crystal  space group  method  net moment [μB/atom]
monoclinic BaWF7  #11  r2SCAN+U  0.11
rhombohedral MnIn2Se2S2  #160  r2SCAN+rVV10  0.00
orthorhombic CsPaIrO6  #74  DFT-r2SCAN  0.00
trigonal BaLaZn2Si2  #164  DFT-r2SCAN  0.00
monoclinic Co(SCN)2  #12  r2SCAN+rVV10  0.00
orthorhombic Cu3GeF8  #21  r2SCAN+U  0.08
rhombohedral Tl2CdRuO6  #146  DFT-r2SCAN  0.21
monoclinic Cu3Sb(PO4)4  #6  DFT-r2SCAN  0.00
triclinic Mn13Si2  #2  DFT-r2SCAN  0.00
tetragonal Tl3FeCl5  #97  r2SCAN+U+rVV10  0.00
triclinic EuMoON2  #1  DFT-r2SCAN  1.35
triclinic Sr4LaMn5O15  #2  r2SCAN+U  0.00
Ca2TiMoO6  P21/c  r2SCAN+U  0.00
monoclinic Tl2PaSb2S6  #12  r2SCAN+rVV10  0.09
trigonal Cs2LiVCl6  #164  r2SCAN+U+rVV10  0.00
tetragonal Sc2Co5ZnB2  #127  DFT-r2SCAN  0.03
rhombohedral Li4CrPu3S8  #166  DFT-r2SCAN  1.12
orthorhombic Ba3PuSe7  #44  r2SCAN+rVV10  0.36
ZnMoO2  R-3m  r2SCAN+U  0.00
Rb3KFe2O8  P-3m1  r2SCAN+U  0.00
triclinic Mg9Fe3Al8Si12O48  #1  r2SCAN+U  0.05
orthorhombic MnNpSe3  #63  DFT-r2SCAN  1.60
hexagonal Hf9Re4Fe  #194  DFT-r2SCAN  0.00
Cs2UCl6  P-3m1  r2SCAN+U  0.22
monoclinic CH10Cl3MnNO2  #14  r2SCAN+U+rVV10  0.00
monoclinic KNaCe2Se4  #10  r2SCAN+rVV10  0.00
tetragonal Sr4Mn3O10  #139  r2SCAN+U  0.00
trigonal Sr3Mn2ZrO9  #164  r2SCAN+U  0.00
Zr8Co2IrCu  C222  DFT-r2SCAN  0.03
cubic CoCl2  #217  r2SCAN+U+rVV10  0.00
monoclinic HfZrFeGe2  #12  DFT-r2SCAN  0.00
orthorhombic FrTiVF6  #74  r2SCAN+U  0.44